PBEsol run on La4Pt3Au [Pm-3m], neutral Au vacancy, 32-atom cell finished: electronic density of states near the Fermi level (within about 0.4 eV) = 0.542 states/eV per atom
SCAN+rVV10 run on hexagonal Y5Ge3C [#193] finished: electronic density of states near the Fermi level (within about 0.4 eV) = 0.490 states/eV per atom
r2SCAN run on tetragonal LaTaGe (lanthanum tantalum germanide) [#129], (1 0 0) facet, film thickness 4.0 Å finished: average nearest-neighbor distance = 2.755 Å, distance between the top and bottom atomic planes of the slab = 2.174 Å, closest atom–atom distance = 2.655 Å
vdW-DF-cx run on Ga4TeSeS2, sheet finished: conduction-band effective mass = 0.21 m₀
r2SCAN run on trigonal Ag6Mo2O7F3Cl [#156], substitutional nitrogen on the oxygen site (site 2 of 3), 1/14 substitution finished: substitution energy = 4.16 eV
r2SCAN run on cubic HfFeRhAl intermetallic [#216], (1 1 0) facet, film thickness 4.3 Å finished: total magnetic moment per atom = 0.41 μB/atom
r2SCAN+SOC run on hexagonal YTlSeTe [#187], neutral selenium monovacancy, supercell size: 32 atoms, reference: pure elements (remark: doubtful: it includes the strain energy of another functional's geometry) finished: E_f = 4.31 eV
r2SCAN run on LaAuAsH [P3m1] finished: average volume per atom = 18.8 Å³ per atom
MGGAC run on triclinic In5Al2Sb7 (indium aluminum antimonide) [#1], substitutional lead on the indium site (site 1 of 3), 1/10 substitution finished: computed widest DOS gap near the Fermi level EF = 0.818 eV, computed highest occupied to lowest unoccupied eigenvalue gap = 0.000 eV
HSE12s run on hexagonal Mg3In intermetallic [#194], substitutional tin on the indium site, 1/12 substitution finished: electronic density of states near the Fermi level (within about 0.4 eV) = 0.396 states/eV per atom
r2SCAN+SOC run on tetragonal YRhAu2 intermetallic [#139], (1 0 0) facet, film thickness 6.0 Å finished: electronic density of states near the Fermi level (within about 0.2 eV) = 0.699 states/eV per atom
PBEsol+SOC run on WCo3Al2 [P4/mmm], (110) surface, 3.9 Å film finished: work function = 4.76 eV